Relaxed structures from a DFT study of a Ge dangling bond (backed by two Ge and one Si) near the interface of SiO2 on relaxed Si0.25Ge0.75(001)

They can include metastable forms and reference structures, such as a clean host or a free molecule. Learned potentials proposed many of the starting structures, and made any amorphous part.

A reaction's end (FGe70H4O72Si66, net moment 1 μB), relaxed in r2SCAN:
213
Lattice="11.2212 0 0 0 11.2212 0 0.0683 0.5976 30.4881" pbc="T T T"
O 10.577 5.551 0.096
O 11.135 0.33 0.358
O 5.342 9.275 0.442
Ge 6.676 1.194 0.517
Ge 1.661 7.478 0.513
O 3.579 11.121 0.46
Si 4.79 4.84 0.692
Si 6.689 6.377 0.726
Si 0.974 1.494 0.812
Si 10.078 10.387 0.828
Si 9.645 4.492 0.898
Si 5.901 8.37 1.742
Si 2.753 0.378 1.831
Ge 5.648 2.956 1.929
Ge 2.902 5.836 1.853
Ge 8.347 0.206 2.036
Ge 0.069 8.656 1.975
Ge 11.062 3.044 2.116
Ge 8.314 5.749 2.327
Ge 4.163 1.614 3.333
Ge 1.459 4.42 3.341
Ge 4.298 7.262 3.287
Ge 7.046 9.846 3.328
Ge 1.567 10.03 3.321
Ge 9.839 7.278 3.444
Ge 9.716 1.608 3.526
Ge 7.007 4.195 3.589
Ge 5.577 0.099 4.695
Si 2.911 8.628 4.743
Ge 0.033 0.142 4.757
Si 2.823 3.013 4.766
Ge 5.566 5.748 4.796
Ge 0.026 5.794 4.783
Si 8.457 8.62 4.839
Si 8.434 2.948 4.991
Ge 1.43 1.602 6.143
Ge 1.472 7.23 6.127
Ge 6.995 1.494 6.194
Si 4.172 4.367 6.18
Si 9.856 4.388 6.208
Ge 7.049 7.173 6.156
Si 4.223 9.978 6.159
Si 9.848 9.986 6.177
Ge 5.622 8.6 7.549
Ge 2.841 0.162 7.55
Ge 0.023 2.991 7.576
Ge 5.586 2.964 7.558
Ge 2.816 5.778 7.568
Ge 8.455 5.772 7.583
Ge 0.024 8.6 7.562
Ge 8.458 11.35 7.588
Ge 4.202 1.581 9.015
Ge 9.837 1.58 8.999
Ge 7.048 4.337 8.988
Ge 1.435 4.365 9.01
Ge 4.217 7.199 8.983
Ge 9.83 7.201 9.009
Ge 1.449 9.977 9.004
Ge 7.048 9.956 9.004
Si 2.841 2.999 10.402
Si 8.466 2.973 10.387
Ge 11.212 5.744 10.408
Ge 5.607 5.756 10.38
Si 2.851 8.589 10.396
Si 8.432 8.592 10.397
Ge 5.634 11.38 10.409
Ge 11.242 11.379 10.418
Si 9.804 9.964 11.744
Ge 1.462 1.614 11.8
Ge 7.08 1.602 11.793
Si 9.817 4.331 11.782
Si 4.21 4.369 11.771
Ge 1.448 7.159 11.762
Ge 7.028 7.183 11.771
Si 4.235 9.964 11.761
Ge 8.42 5.726 13.146
Ge 11.178 8.547 13.09
Ge 11.241 3.01 13.22
Ge 5.653 3.056 13.163
Ge 2.824 5.717 13.206
Ge 5.586 8.573 13.19
Ge 2.904 11.389 13.155
Ge 8.482 11.369 13.187
Ge 1.388 9.96 14.421
Ge 4.34 1.608 14.583
Ge 9.841 1.602 14.637
Ge 9.835 7.089 14.553
Ge 4.139 7.187 14.636
Ge 7.084 9.921 14.58
Ge 1.448 4.342 14.732
Ge 6.996 4.463 14.684
Si 8.511 8.528 15.929
Si 2.663 8.596 15.916
Si 8.427 3.024 15.985
Ge 0.082 11.349 15.958
Ge 5.759 11.366 16.001
Si 2.885 2.872 16.051
Ge 11.24 5.819 16.136
Ge 5.564 5.921 16.144
Ge 3.77 10.369 17.031
Si 2.041 0.859 17.13
Si 10.311 9.512 17.112
Si 7.222 1.552 17.34
Si 0.836 7.836 17.257
Si 4.27 4.298 17.388
Si 7.061 7.393 17.425
Ge 9.9 4.212 17.489
H 10.919 3.167 17.968
O 8.437 0.908 18.279
O 7.738 6.285 18.396
O 6.492 8.565 18.444
Si 5.557 2.666 18.545
O 3.303 5.081 18.507
H 3.968 10.01 18.5
O 9.893 9.937 18.653
O 1.866 0.8 18.791
O 1.032 7.708 18.906
O 4.371 1.609 18.975
Si 8.883 5.511 19.231
Si 9.017 11.089 19.377
Si 2.936 1.585 19.723
O 0.894 5.221 19.653
Si 2.384 4.624 19.764
O 9.95 6.618 19.774
O 2.281 3.041 19.851
O 6.242 3.165 19.928
Si 6.657 9.171 19.941
Si 0.332 6.708 19.972
O 7.707 10.394 20.037
O 9.98 0.618 20.465
O 8.161 4.835 20.524
O 5.213 9.696 20.488
Si 6.713 4.271 20.989
O 5.581 5.427 21.011
O 7.159 8.01 20.973
O 3.203 0.996 21.187
O 2.983 5.12 21.169
O 3.967 7.509 21.253
O 0.681 7.158 21.478
Si 4.229 5.977 21.693
Si 4.425 8.986 21.725
Si 10.571 11.468 21.941
O 3.133 9.822 22.195
O 10.077 9.948 22.158
O 0.961 11.463 22.187
O 6.836 3.517 22.399
Si 2.57 11.34 22.377
Si 6.954 7.98 22.584
O 5.55 8.762 22.901
O 9.907 1.236 23.026
O 6.935 6.457 23.112
Si 0.525 6.896 23.062
O 4.251 5.828 23.302
O 11.045 5.475 23.373
O 8.162 8.672 23.354
Si 9.682 9.137 23.486
O 10.77 7.99 23.718
O 3.12 0.63 23.811
O 1.952 6.979 23.796
Si 6.568 3.072 23.923
O 5.189 2.256 24.083
O 7.722 2.027 24.35
Si 9.332 1.958 24.352
O 9.88 3.454 24.368
Si 3.242 6.305 24.481
Si 10.162 4.996 24.641
Si 7.202 5.94 24.632
O 6.58 4.447 24.806
O 8.801 5.847 24.821
O 9.682 10.067 24.771
Si 4.087 1.379 24.878
O 2.861 5.015 25.362
O 3.958 7.417 25.401
O 6.567 7.05 25.637
O 9.801 1.215 25.713
O 3.16 2.419 25.689
O 11 5.161 26.007
Si 10.229 10.906 25.997
O 4.78 11.589 25.955
O 0.622 10.79 26.113
Si 3.237 3.854 26.409
Si 5.223 7.601 26.396
O 5.244 9.16 26.858
O 4.684 4.092 27.084
Si 4.521 10.578 27.215
O 9.586 10.29 27.35
O 2.912 10.455 27.36
Si 1.43 11.039 27.501
O 2.195 3.858 27.621
Si 10.753 5.101 27.596
O 5.067 6.637 27.678
O 1.325 1.39 27.821
O 9.246 5.599 27.948
O 10.954 3.58 28.163
Si 5.274 5.118 28.181
O 6.836 4.718 28.328
O 0.599 6.123 28.275
Si 1.187 2.882 28.395
Si 10.304 9.761 28.699
O 0.644 10.236 28.672
O 5.047 11.164 28.662
O 10.337 8.165 28.889
Si 8.087 5.422 29.059
F 3.985 8.367 29.43
Si 0.187 7.096 29.512
O 4.549 4.977 29.623
H 7.414 2.319 29.743
O 7.53 6.818 29.727
O 9.492 10.41 29.932
O 1.577 2.852 29.957
H 4.539 8.901 29.992
O 8.678 4.472 30.254
Si 5.104 11.37 30.293

A reaction's end (FGe70H4O72Si66, net moment 1 μB), relaxed in r2SCAN:
213
Lattice="11.2212 0 0 0 11.2212 0 0.0683 0.5976 30.4881" pbc="T T T"
O 10.715 5.615 0.201
O 3.641 0.037 0.42
O 11.123 0.328 0.367
F 2.375 8.837 0.399
Ge 6.719 1.173 0.489
O 5.369 9.33 0.467
Si 4.859 4.784 0.736
Si 6.697 6.395 0.72
Si 0.964 1.495 0.806
Si 10.062 10.39 0.83
Si 9.703 4.549 0.913
Si 5.885 8.39 1.709
Si 2.768 0.388 1.791
Ge 5.706 2.904 1.936
Ge 2.973 5.79 1.864
Ge 11.201 8.645 2
Ge 8.34 0.204 2.056
Ge 11.061 3.042 2.122
Ge 8.318 5.768 2.326
Ge 4.16 1.612 3.325
Ge 1.452 4.434 3.323
Ge 4.308 7.287 3.274
Ge 7.036 9.834 3.332
Ge 1.57 10.003 3.258
Ge 9.721 1.603 3.531
Ge 9.805 7.291 3.481
Ge 7.023 4.196 3.583
Ge 0.044 0.126 4.735
Ge 5.569 0.098 4.693
Si 2.9 8.633 4.727
Si 2.827 3.029 4.75
Ge 0.018 5.801 4.783
Ge 5.569 5.754 4.782
Si 8.429 8.633 4.874
Si 8.438 2.947 4.996
Ge 1.434 1.605 6.123
Ge 1.469 7.235 6.121
Ge 6.99 1.494 6.189
Si 4.175 4.375 6.171
Si 9.858 4.387 6.209
Ge 7.031 7.173 6.17
Si 4.214 9.976 6.152
Si 9.852 9.992 6.176
Ge 2.838 0.168 7.542
Ge 0.025 2.986 7.571
Ge 5.585 2.969 7.553
Ge 2.816 5.782 7.561
Ge 8.452 5.772 7.583
Ge 0.024 8.602 7.562
Ge 5.604 8.601 7.555
Ge 8.456 11.356 7.586
Ge 4.2 1.584 9.009
Ge 9.835 1.583 8.998
Ge 7.044 4.338 8.988
Ge 1.434 4.366 9.004
Ge 4.206 7.2 8.99
Ge 9.827 7.204 9.007
Ge 1.446 9.983 9
Ge 7.043 9.957 8.999
Si 2.839 3 10.399
Si 8.462 2.976 10.387
Ge 11.209 5.744 10.404
Ge 5.603 5.757 10.379
Si 2.843 8.593 10.398
Si 8.427 8.594 10.394
Ge 5.631 11.382 10.405
Ge 11.238 11.381 10.417
Si 9.799 9.966 11.742
Ge 1.458 1.616 11.798
Ge 7.076 1.603 11.791
Si 9.814 4.333 11.781
Si 4.206 4.37 11.77
Ge 1.44 7.161 11.762
Ge 7.023 7.185 11.769
Si 4.231 9.967 11.759
Ge 8.416 5.728 13.146
Ge 11.171 8.548 13.091
Ge 11.237 3.012 13.219
Ge 5.649 3.057 13.163
Ge 2.819 5.72 13.205
Ge 5.582 8.575 13.189
Ge 2.9 11.391 13.154
Ge 8.477 11.37 13.186
Ge 1.383 9.961 14.419
Ge 4.335 1.61 14.582
Ge 9.837 1.604 14.636
Ge 9.828 7.091 14.555
Ge 4.135 7.188 14.636
Ge 7.08 9.922 14.579
Ge 1.443 4.344 14.73
Ge 6.993 4.463 14.683
Si 8.504 8.531 15.932
Si 2.658 8.598 15.915
Si 8.424 3.024 15.986
Ge 0.078 11.349 15.956
Ge 5.754 11.368 16
Si 2.88 2.874 16.05
Ge 11.236 5.821 16.135
Ge 5.561 5.922 16.144
Ge 3.766 10.37 17.03
Si 2.037 0.86 17.128
Si 10.307 9.513 17.112
Si 7.217 1.551 17.34
Si 0.833 7.837 17.256
Si 4.268 4.297 17.387
Si 7.056 7.393 17.429
Ge 9.897 4.212 17.489
H 10.917 3.168 17.969
O 8.428 0.905 18.282
O 7.739 6.287 18.399
Si 5.554 2.665 18.546
O 3.305 5.081 18.51
O 6.481 8.558 18.453
H 3.965 10.013 18.499
O 9.89 9.936 18.654
O 1.861 0.802 18.79
O 1.03 7.709 18.905
O 4.368 1.607 18.979
Si 8.884 5.511 19.233
Si 9.008 11.085 19.378
O 0.894 5.22 19.65
Si 2.932 1.584 19.723
Si 2.384 4.624 19.765
O 9.951 6.617 19.78
O 2.28 3.041 19.855
O 6.238 3.165 19.928
Si 6.648 9.166 19.949
Si 0.333 6.707 19.971
O 7.7 10.386 20.039
O 9.967 0.614 20.471
O 8.158 4.836 20.526
O 5.206 9.697 20.496
Si 6.712 4.268 20.99
O 5.579 5.423 21.023
O 7.145 8.008 20.988
O 3.193 0.992 21.188
O 2.98 5.121 21.171
O 3.966 7.51 21.263
O 0.69 7.153 21.477
Si 4.226 5.976 21.699
Si 4.417 8.989 21.734
Si 10.559 11.457 21.943
O 3.125 9.824 22.205
O 10.069 9.935 22.155
O 0.949 11.457 22.186
O 6.846 3.512 22.399
Si 2.557 11.341 22.379
Si 6.939 7.985 22.598
O 5.538 8.772 22.914
O 9.895 1.219 23.036
O 6.904 6.465 23.134
Si 0.519 6.881 23.057
O 4.241 5.827 23.309
O 11.033 5.457 23.35
O 8.151 8.671 23.367
Si 9.676 9.124 23.484
O 10.754 7.967 23.71
O 3.096 0.643 23.813
O 1.938 6.966 23.811
Si 6.565 3.06 23.918
O 5.186 2.239 24.063
Si 9.328 1.941 24.365
O 7.718 2.021 24.359
O 9.888 3.433 24.384
Si 3.229 6.286 24.49
Si 10.153 4.984 24.623
Si 7.183 5.923 24.642
O 6.559 4.43 24.806
O 8.784 5.823 24.802
O 9.697 10.051 24.77
Si 4.088 1.37 24.872
O 2.845 4.985 25.35
O 3.946 7.376 25.44
O 9.789 1.191 25.725
O 3.196 2.408 25.722
O 6.552 7.008 25.68
O 4.784 11.559 25.926
O 10.993 5.184 25.984
Si 10.234 10.885 26.002
O 0.63 10.788 26.112
Si 3.241 3.853 26.422
Si 5.212 7.582 26.428
O 5.225 9.142 26.878
O 4.681 4.139 27.098
Si 4.526 10.579 27.209
O 9.598 10.244 27.348
O 2.917 10.45 27.37
Si 1.435 11.042 27.502
O 2.191 3.86 27.625
Si 10.724 5.097 27.566
O 1.327 1.394 27.812
O 5.055 6.67 27.757
O 9.224 5.622 27.907
O 10.929 3.57 28.109
Si 5.269 5.131 28.225
O 0.564 6.096 28.278
Si 1.164 2.886 28.379
O 6.832 4.735 28.372
O 5.067 11.174 28.635
Si 10.314 9.767 28.717
O 0.648 10.243 28.67
O 10.376 8.177 28.967
Si 8.099 5.46 29.056
H 3.479 7.692 29.399
Si 0.238 7.096 29.517
O 4.541 4.965 29.662
O 7.55 6.856 29.722
H 7.512 2.359 29.774
O 1.523 2.874 29.947
O 9.479 10.438 29.921
O 8.769 4.546 30.233
Si 5.126 11.368 30.269
Ge 2.333 7.73 30.415

A reaction's end (FGe70H4O72Si66, net moment 1 μB), relaxed in HSE06:
213
Lattice="11.2212 0 0 0 11.2212 0 0.0683 0.5976 30.4881" pbc="T T T"
O 10.557 5.567 0.108
O 11.134 0.32 0.377
O 5.338 9.264 0.443
Ge 6.679 1.186 0.517
Ge 1.653 7.465 0.526
O 3.589 11.116 0.471
Si 4.79 4.841 0.708
Si 6.687 6.371 0.747
Si 0.973 1.487 0.808
Si 10.08 10.376 0.837
Si 9.639 4.497 0.909
Si 5.897 8.369 1.747
Si 2.753 0.377 1.831
Ge 5.65 2.948 1.929
Ge 2.901 5.83 1.869
Ge 8.346 0.201 2.039
Ge 0.068 8.65 1.99
Ge 11.066 3.044 2.115
Ge 8.312 5.749 2.346
Ge 4.159 1.614 3.337
Ge 1.46 4.415 3.349
Ge 4.296 7.264 3.293
Ge 7.047 9.842 3.333
Ge 1.57 10.031 3.324
Ge 9.716 1.608 3.525
Ge 9.838 7.279 3.457
Ge 7.002 4.186 3.594
Ge 5.575 0.097 4.694
Si 2.912 8.63 4.748
Ge 0.034 0.142 4.756
Si 2.823 3.011 4.773
Ge 5.565 5.746 4.796
Ge 0.026 5.791 4.788
Si 8.455 8.62 4.849
Si 8.435 2.945 4.995
Ge 1.429 1.6 6.146
Ge 1.472 7.231 6.129
Ge 6.993 1.491 6.194
Si 4.171 4.368 6.182
Si 9.855 4.387 6.209
Ge 7.046 7.17 6.159
Si 4.223 9.979 6.162
Si 9.848 9.988 6.178
Ge 5.622 8.6 7.549
Ge 2.841 0.162 7.552
Ge 0.023 2.99 7.577
Ge 5.586 2.965 7.557
Ge 2.817 5.778 7.569
Ge 8.455 5.771 7.584
Ge 0.023 8.601 7.563
Ge 8.458 11.35 7.588
Ge 4.201 1.583 9.016
Ge 9.836 1.581 8.999
Ge 7.047 4.337 8.989
Ge 1.435 4.365 9.01
Ge 4.215 7.202 8.984
Ge 9.829 7.203 9.01
Ge 1.449 9.977 9.005
Ge 7.048 9.955 9.004
Si 2.841 3.001 10.403
Si 8.466 2.976 10.387
Ge 11.212 5.746 10.407
Ge 5.607 5.758 10.379
Si 2.851 8.591 10.397
Si 8.431 8.592 10.398
Ge 5.635 11.381 10.407
Ge 11.243 11.381 10.418
Si 9.804 9.966 11.74
Ge 1.462 1.615 11.802
Ge 7.081 1.604 11.79
Si 9.817 4.333 11.779
Si 4.21 4.372 11.768
Ge 1.449 7.161 11.761
Ge 7.026 7.185 11.772
Si 4.235 9.966 11.758
Ge 8.42 5.727 13.144
Ge 11.178 8.55 13.087
Ge 11.239 3.015 13.217
Ge 5.654 3.059 13.158
Ge 2.825 5.72 13.204
Ge 5.583 8.576 13.19
Ge 2.907 11.389 13.154
Ge 8.483 11.37 13.181
Ge 1.39 9.961 14.418
Ge 9.834 7.095 14.549
Ge 4.341 1.61 14.578
Ge 9.839 1.605 14.632
Ge 4.136 7.192 14.639
Ge 7.086 9.925 14.575
Ge 1.447 4.348 14.727
Ge 6.997 4.462 14.68
Si 8.511 8.534 15.925
Si 2.657 8.6 15.92
Ge 0.087 11.355 15.945
Si 2.886 2.877 16.038
Si 8.428 3.024 15.983
Ge 5.761 11.373 15.995
Ge 11.237 5.824 16.129
Ge 5.569 5.922 16.139
Ge 3.77 10.379 17.023
Si 2.046 0.87 17.115
Si 10.313 9.522 17.101
Si 7.221 1.558 17.34
Si 0.827 7.84 17.256
Si 4.27 4.296 17.374
Si 7.069 7.39 17.42
Ge 9.91 4.207 17.48
H 10.929 3.161 17.956
O 8.422 0.921 18.292
O 7.762 6.282 18.375
O 6.499 8.552 18.444
Si 5.548 2.668 18.534
O 3.306 5.076 18.493
H 3.97 10.021 18.494
O 9.893 9.959 18.635
O 1.861 0.822 18.773
O 1.012 7.706 18.904
O 4.362 1.609 18.95
Si 8.888 5.498 19.222
Si 9.015 11.095 19.375
O 0.905 5.221 19.642
Si 2.935 1.592 19.709
Si 2.394 4.63 19.755
O 9.951 6.593 19.786
O 2.294 3.049 19.854
O 6.209 3.17 19.921
Si 6.662 9.166 19.936
Si 0.33 6.698 19.972
O 7.712 10.384 20.027
O 9.976 0.615 20.47
O 8.149 4.814 20.498
O 5.218 9.693 20.473
Si 6.706 4.262 20.981
O 5.586 5.426 21.032
O 7.158 8.014 20.976
O 3.205 0.998 21.169
O 2.993 5.137 21.151
O 3.985 7.518 21.265
O 0.678 7.141 21.48
Si 4.233 5.984 21.698
Si 4.437 8.998 21.72
Si 10.582 11.477 21.941
O 3.147 9.837 22.187
O 10.095 9.962 22.176
O 0.972 11.475 22.175
O 6.845 3.501 22.383
Si 2.579 11.351 22.366
Si 6.955 7.998 22.584
O 5.561 8.792 22.895
O 9.927 1.248 23.026
O 6.927 6.48 23.12
Si 0.52 6.893 23.064
O 4.231 5.829 23.304
O 8.168 8.688 23.343
O 11.041 5.476 23.384
Si 9.686 9.142 23.49
O 10.764 7.988 23.71
O 3.126 0.646 23.798
O 1.942 6.982 23.806
Si 6.58 3.066 23.908
O 5.217 2.23 24.073
O 7.745 2.043 24.343
Si 9.352 1.96 24.354
O 9.914 3.447 24.391
Si 3.231 6.306 24.487
Si 7.193 5.939 24.627
Si 10.16 4.996 24.65
O 6.569 4.445 24.78
O 8.787 5.827 24.814
O 9.677 10.049 24.789
Si 4.1 1.378 24.869
O 2.854 5.019 25.368
O 3.956 7.409 25.409
O 6.56 7.039 25.642
O 9.803 1.202 25.71
O 3.192 2.433 25.676
O 10.98 5.185 26.02
Si 10.225 10.897 26.004
O 4.771 11.582 25.952
O 0.617 10.773 26.115
Si 3.241 3.859 26.41
Si 5.221 7.598 26.4
O 5.239 9.159 26.855
O 4.677 4.113 27.099
Si 4.516 10.575 27.214
O 9.585 10.296 27.363
O 2.91 10.451 27.36
Si 1.427 11.03 27.497
O 2.192 3.841 27.613
Si 10.742 5.096 27.606
O 5.075 6.647 27.69
O 1.321 1.382 27.803
O 9.238 5.588 27.97
O 10.951 3.569 28.146
Si 5.27 5.131 28.198
O 0.59 6.105 28.296
Si 1.18 2.869 28.381
O 6.827 4.719 28.351
Si 10.309 9.759 28.702
O 0.645 10.236 28.673
O 5.041 11.155 28.662
O 10.346 8.164 28.878
Si 8.08 5.418 29.08
Si 0.177 7.091 29.518
F 3.963 8.349 29.467
O 4.545 4.996 29.638
H 7.417 2.31 29.741
O 7.526 6.811 29.75
O 1.56 2.832 29.944
O 9.502 10.397 29.942
H 4.526 8.887 30.006
O 8.672 4.469 30.272
Si 5.104 11.359 30.294

A reaction's end (FGe70H4O72Si66, net moment 1 μB), relaxed in HSE06:
213
Lattice="11.2212 0 0 0 11.2212 0 0.0683 0.5976 30.4881" pbc="T T T"
O 3.857 0.41 0.032
O 10.619 5.593 0.158
O 11.17 0.272 0.394
Ge 6.88 1.224 0.455
O 5.372 9.513 0.505
Ge 1.643 7.344 0.562
Si 4.834 4.827 0.728
Si 6.676 6.442 0.721
Si 1.018 1.434 0.794
Si 9.668 4.508 0.915
Si 10.113 10.341 0.864
Si 3.021 0.397 1.469
Si 5.852 8.472 1.676
H 2.953 10.169 1.818
Ge 5.733 2.92 1.899
Ge 2.946 5.781 1.922
Ge 0.102 8.635 2.029
Ge 8.391 0.178 2.07
Ge 11.097 3.001 2.116
Ge 8.304 5.773 2.325
Ge 4.175 1.564 3.25
Ge 4.282 7.332 3.272
Ge 7.046 9.828 3.333
Ge 1.459 4.396 3.36
Ge 9.703 1.625 3.546
Ge 9.844 7.267 3.459
Ge 6.991 4.22 3.581
Ge 1.369 9.99 3.591
Si 2.841 2.966 4.722
Ge 5.57 11.309 4.673
Ge 0.021 5.777 4.796
Ge 5.539 5.777 4.776
Si 2.892 8.621 4.807
Si 8.453 8.613 4.849
Ge 11.129 0.182 4.904
Si 8.406 2.969 4.993
Ge 6.97 1.493 6.186
Ge 1.444 1.604 6.159
Si 4.158 4.354 6.15
Si 9.846 4.379 6.217
Ge 1.452 7.207 6.162
Ge 7.04 7.163 6.156
Si 4.226 9.985 6.173
Si 9.77 9.97 6.26
Ge 5.571 2.968 7.548
Ge 2.838 0.156 7.566
Ge 0.023 2.989 7.584
Ge 2.805 5.743 7.574
Ge 8.445 5.765 7.589
Ge 5.618 8.594 7.553
Ge 11.226 8.592 7.586
Ge 8.393 11.354 7.63
Ge 4.19 1.589 9.021
Ge 9.824 1.576 8.999
Ge 7.034 4.33 8.988
Ge 1.418 4.357 9.031
Ge 4.203 7.187 8.976
Ge 9.808 7.195 9.026
Ge 1.439 9.972 9.013
Ge 7.006 9.951 9.04
Si 2.827 2.993 10.415
Si 8.455 2.971 10.387
Ge 11.195 5.741 10.42
Ge 5.595 5.751 10.378
Si 2.84 8.578 10.395
Si 8.412 8.589 10.41
Ge 5.603 11.383 10.429
Ge 11.228 11.375 10.421
Si 9.791 9.961 11.745
Ge 1.446 1.606 11.807
Ge 7.069 1.6 11.793
Si 9.801 4.325 11.785
Si 4.199 4.368 11.771
Ge 1.436 7.157 11.765
Ge 7.009 7.177 11.777
Si 4.21 9.957 11.767
Ge 8.405 5.72 13.147
Ge 11.164 8.544 13.091
Ge 11.226 3.008 13.22
Ge 5.643 3.055 13.16
Ge 2.815 5.716 13.205
Ge 5.568 8.571 13.193
Ge 2.885 11.38 13.161
Ge 8.47 11.365 13.183
Ge 1.372 9.954 14.425
Ge 4.328 1.603 14.574
Ge 9.826 1.598 14.633
Ge 9.818 7.088 14.551
Ge 4.123 7.186 14.642
Ge 7.072 9.918 14.576
Ge 1.436 4.343 14.724
Ge 6.984 4.458 14.684
Si 8.495 8.528 15.927
Si 2.645 8.595 15.92
Ge 0.069 11.349 15.948
Si 2.876 2.872 16.032
Si 8.417 3.017 15.982
Ge 5.747 11.367 15.993
Ge 11.227 5.818 16.124
Ge 5.558 5.919 16.141
Ge 3.756 10.374 17.023
Si 2.031 0.866 17.107
Si 10.299 9.512 17.101
Si 0.817 7.834 17.25
Si 7.21 1.55 17.335
Si 4.263 4.288 17.37
Si 7.057 7.384 17.426
Ge 9.906 4.197 17.472
H 10.926 3.15 17.948
O 8.413 0.907 18.282
O 7.758 6.269 18.366
Si 5.539 2.659 18.53
O 3.299 5.067 18.487
O 6.489 8.532 18.467
H 3.956 10.019 18.495
O 9.876 9.942 18.636
O 1.843 0.825 18.764
O 4.351 1.601 18.941
O 1.009 7.698 18.896
Si 8.888 5.488 19.21
Si 8.999 11.084 19.369
O 0.9 5.211 19.636
Si 2.924 1.584 19.7
Si 2.391 4.623 19.751
O 9.947 6.586 19.775
O 2.292 3.044 19.86
O 6.201 3.155 19.92
Si 0.326 6.69 19.962
Si 6.652 9.158 19.953
O 7.695 10.383 20.027
O 9.961 0.603 20.462
O 8.152 4.801 20.484
O 5.207 9.686 20.488
Si 6.715 4.242 20.975
O 5.593 5.403 21.047
O 7.158 8.025 21.01
O 2.994 5.138 21.142
O 3.19 0.972 21.15
O 4 7.507 21.29
O 0.677 7.136 21.467
Si 4.239 5.967 21.704
Si 4.431 8.995 21.74
Si 10.562 11.461 21.933
O 3.135 9.827 22.201
O 10.062 9.95 22.176
O 0.952 11.45 22.158
O 6.893 3.479 22.372
Si 2.557 11.341 22.353
Si 6.945 8.011 22.617
O 5.553 8.811 22.921
O 9.918 1.24 23.017
Si 0.509 6.874 23.047
O 6.891 6.491 23.147
O 4.221 5.795 23.309
O 11.017 5.459 23.351
O 8.157 8.688 23.393
Si 9.684 9.132 23.502
O 10.754 7.967 23.695
O 3.087 0.672 23.776
O 1.927 6.95 23.797
Si 6.591 3.035 23.887
O 5.212 2.217 24.004
Si 9.355 1.943 24.354
O 7.744 2.009 24.355
O 9.897 3.438 24.386
Si 3.207 6.261 24.481
Si 10.143 4.989 24.625
Si 7.169 5.907 24.634
Si 4.108 1.371 24.823
O 6.562 4.407 24.766
O 8.767 5.813 24.797
O 9.734 10.035 24.802
O 2.813 4.966 25.341
O 3.928 7.346 25.428
O 9.849 1.193 25.699
O 3.252 2.409 25.705
O 6.527 6.958 25.693
O 4.806 11.539 25.844
O 10.969 5.204 25.988
Si 10.285 10.894 26.009
O 0.677 10.763 26.13
Si 3.241 3.848 26.414
Si 5.191 7.567 26.411
O 5.233 9.135 26.794
O 4.662 4.186 27.098
Si 4.592 10.585 27.148
O 9.635 10.312 27.372
O 2.991 10.519 27.406
Si 1.478 11.027 27.521
O 2.186 3.819 27.609
Si 10.719 5.094 27.569
O 1.297 1.372 27.829
O 5.015 6.713 27.772
O 9.225 5.616 27.939
O 10.922 3.561 28.086
Si 5.24 5.175 28.229
O 0.58 6.074 28.285
Si 1.149 2.87 28.371
O 6.803 4.779 28.373
O 5.292 11.156 28.506
Si 10.35 9.754 28.707
O 0.695 10.2 28.676
O 10.365 8.153 28.862
Si 8.078 5.475 29.067
Si 0.184 7.073 29.493
O 4.515 5.01 29.663
O 7.539 6.872 29.735
H 7.76 2.422 29.806
O 1.474 2.878 29.942
O 9.546 10.366 29.96
Si 5.314 11.478 30.113
O 8.71 4.538 30.245
F 2.915 9.039 30.384
